Simulation summary

Task: estimate the ωB97M-V//ωB97X-D3(BJ) result for the gas-phase dissociation CoCp(OH2)⁺ → CoCp + H2O⁺ (remark: not checked against measurements).
Answer: dissociation energy at 0 K 7.42 eV

Q: What does ωB97M-V//ωB97X-D3(BJ) give for the gas-phase dissociation CuCp(SMe2)⁻ (in loosely held pieces) → Cu(SMe2) + Cp⁻ (remark: not checked against measurements)?
A: The dissociation energy at 0 K is 1.73 eV.

Task: estimate the ωB97M-V//ωB97X-D3(BJ) result for the gas-phase dissociation OsS⁺ → Os⁺ + S (remark: not checked against measurements; includes a large, rough spin-orbit shift; a ground state's spin is unsure).
Answer: dissociation energy at 0 K 3.91 eV

Task: estimate the ωB97M-V//ωB97X-D3(BJ) result for the gas-phase dissociation MePO3H2⁺ → CH2P(O)(OH)2 + H⁺ (parent molecule: methylphosphonic acid) (remark: not checked against measurements).
Answer: dissociation energy at 0 K 7.75 eV

Q: What does ωB97M-V//ωB97X-D3(BJ) give for the gas-phase dissociation Hf(MeCp)2Me(OMe)⁻ → Hf(MeCp)Me(OMe)⁻ + MeCp (remark: not checked against measurements; more diffuse functions might bind the anion more; the ion is at best metastable)?
A: The dissociation energy at 0 K is 3.66 eV.

Task: estimate the ωB97M-V//ωB97X-D3(BJ) result for the unimolecular decomposition of the free SnH₂Br₂ cation to H + SnHBr₂⁺ (remark: not checked against measurements).
Answer: dissociation energy at 0 K 1.02 eV

Task: estimate the ωB97M-V//ωB97X-D3(BJ) result for the gas-phase dissociation RuCpH(CO)⁻ → RuH(CO) + Cp⁻ (remark: not checked against measurements).
Answer: dissociation energy at 0 K 3.37 eV

Task: estimate the ωB97M-V//ωB97X-D3(BJ) result for the gas-phase dissociation YEtCl2⁻ (rearranged) → YEtCl + Cl⁻ (remark: not checked against measurements).
Answer: dissociation energy at 0 K 2.95 eV

Task: estimate the ωB97M-V//ωB97X-D3(BJ) result for the gas-phase unimolecular decomposition of the GeH(OH) cation to the GeH cation and neutral OH (remark: not checked against measurements).
Answer: dissociation energy at 0 K 2.91 eV

Q: What does ωB97M-V//ωB97X-D3(BJ) give for the breakup of the free negative ion IrClBr₂⁻ into IrClBr and Br⁻ fragments (remark: not checked against measurements; a ground state's spin is unsure)?
A: The dissociation energy at 0 K is 2.13 eV.

Q: What does ωB97M-V//ωB97X-D3(BJ) give for the gas-phase dissociation SiH(OMe)3⁺ → Si(OMe)3 + H⁺ (remark: not checked against measurements)?
A: The dissociation energy at 0 K is 7.87 eV.

Q: What does ωB97M-V//ωB97X-D3(BJ) give for the breakup of the free negative ion ReOF⁻ into ReO and F⁻ fragments (remark: not checked against measurements; a ground state's spin is unsure; lacks the spin-orbit correction)?
A: The dissociation energy at 0 K is 4.65 eV.

Task: estimate the ωB97M-V//ωB97X-D3(BJ) result for the unimolecular decomposition of the free TaO₂Br cation to Br + TaO₂⁺ (remark: not checked against measurements).
Answer: dissociation energy at 0 K 2.10 eV

Q: What does ωB97M-V//ωB97X-D3(BJ) give for the unimolecular decomposition of the free TeCl₃ cation to Cl + TeCl₂⁺ (remark: not checked against measurements)?
A: The dissociation energy at 0 K is 2.57 eV.

Task: estimate the ωB97M-V//ωB97X-D3(BJ) result for the gas-phase dissociation MoF5(OH)⁻ → MoF5⁻ + OH (remark: not checked against measurements).
Answer: dissociation energy at 0 K 3.19 eV

Q: What does ωB97M-V//ωB97X-D3(BJ) give for the unimolecular decomposition of the free SeOBr₂ cation to Br + SeOBr⁺ (remark: not checked against measurements)?
A: The dissociation energy at 0 K is 0.62 eV.